Simulation summary

According to HSE06, the low-cristobalite beryllium fluoride (001) surface (9.9 Å film) has an EA of 2.08 eV.

At the r2SCAN level, an ultrathin sheet of lead iodide (PbI2) (P3m1, no. 156) (1 layer) shows an EA of 3.64 eV.

At the HISS level, the KMnSbI6 (11-20) surface (P312, no. 149) (15.1 Å film) shows an EA of 3.60 eV.

At the sX-LDA level, the In3Ga2P5 (100) surface (I-4m2, no. 119) (8.0 Å film) shows an EA of 4.06 eV.